Simulation summary

Q: What does r²SCAN+rVV10 with HSE06 band edges give for Ni$_3$P(100) on top of B$_4$C(010) (remark: this method failed a lab check: a barrier's change between two metals on one substrate)?
A: The n-type SBH is 2.39 eV and the p-type SBH is 1.39 eV.

Q: What does r²SCAN+rVV10 with HSE06 band edges give for Mo$_3$B$_2$(100) on top of MgSiAs$_2$(101) (remark: this method failed a lab check: a barrier's change between two metals on one substrate)?
A: The n-type SBH is 0.85 eV and the p-type SBH is 0.91 eV.

Task: estimate the r²SCAN+rVV10 with HSE06 band edges result for RuAl(100) on top of cubic GeTe(100) (remark: this method failed a lab check: a barrier's change between two metals on one substrate).
Answer: n-type SBH 0.00 eV and p-type SBH 0.28 eV

Q: What does r²SCAN with HSE06 band edges give for Si(110) covered by V$_3$Pt (remark: this method failed its lab check)?
A: The n-type SBH is 0.67 eV and the p-type SBH is 0.45 eV.

Q: What does r²SCAN+rVV10 with HSE06 band edges give for Co$_2$FeAl(100) on top of CsBr(100) (remark: this method failed a lab check: a barrier's change between two metals on one substrate)?
A: The n-type SBH is 1.73 eV and the p-type SBH is 3.84 eV.

Task: estimate the r²SCAN+rVV10 with HSE06 band edges result for Fddd TiGe2(010) on R-3 MgPdF6(0001) (remark: this method failed a lab check: a barrier's change between two metals on one substrate).
Answer: n-type SBH 1.30 eV and p-type SBH 2.94 eV

Task: estimate the r²SCAN with HSE06 band edges result for Pt2Ga3 on ZnO(0001) (remark: this method failed its lab check).
Answer: n-type SBH 0.22 eV and p-type SBH 2.28 eV

Task: estimate the r²SCAN with HSE06 band edges result for CdS(10$\bar{1}$0) covered by CoSi$_2$ (remark: this method failed a lab check: a barrier's change between two contacts on one III–V crystal; this method failed a lab check: a barrier's change between two nitrides or other such compounds on Si or Ge).
Answer: n-type SBH 0.32 eV and p-type SBH 1.84 eV

Q: What does r²SCAN+rVV10 with HSE06 band edges give for the Ru(0001)–delafossite-structured CuAlO$_2$(01$\bar{1}$2) interface?
A: The n-type SBH is 1.73 eV.

Task: estimate the r²SCAN with HSE06 band edges result for Ge(100) covered by Zr$_2$Pd (remark: this method failed its lab check).
Answer: n-type SBH 0.41 eV and p-type SBH 0.24 eV

Q: What does r2SCAN give for Ge in place of Si at the interface of TiSi(111) on Si(001) (1.12×10¹⁴ per cm²) (remark: an idealized interface; this method failed its lab check)?
A: The barrier height for electrons (Φ$_B$,n) is 0.37 eV and the Schottky barrier height to p-type material, φ$_{Bp}$ is 0.41 eV.

Task: estimate the r²SCAN+rVV10 with HSE06 band edges result for Fm-3m TiN(100) on I4/mmm Sr2TiO4(001) (remark: this method failed a lab check: a barrier's change between two metals on one substrate).
Answer: n-type SBH 0.16 eV and p-type SBH 3.37 eV

In the lab, the interface of MoTe2 with CdTe (zincblende) shows a valence band offset of 0.03 eV (MoTe2's edge is the higher, textured CdTe(111) film on MoTe2(0001), photoemission).
Task: estimate the r²SCAN+rVV10 with HSE06 band edges result for β-MoTe$_2$(001) on top of CdTe(110) (remark: this method failed a lab check: a barrier's change between two metals on one substrate).
Answer: n-type SBH 0.53 eV and p-type SBH 0.76 eV

Task: estimate the r²SCAN with HSE06 band edges result for ZnSe(001) covered by Cd (remark: this method failed a lab check: a barrier's change between two contacts on one III–V crystal; this method failed a lab check: a barrier's change between two nitrides or other such compounds on Si or Ge).
Answer: n-type SBH 1.07 eV and p-type SBH 1.22 eV

Task: estimate the r²SCAN+rVV10 with HSE06 band edges result for CuAl$_2$(101) on top of ScN(100) (remark: this method failed a lab check: a barrier's change between two metals on one substrate).
Answer: n-type SBH -0.20 eV and p-type SBH 1.12 eV

Task: estimate the r²SCAN+rVV10 with HSE06 band edges result for the Ag(111)–rhombohedral perovskite-structured LaAlO$_3$(11$\bar{2}$0) interface.
Answer: n-type SBH 1.59 eV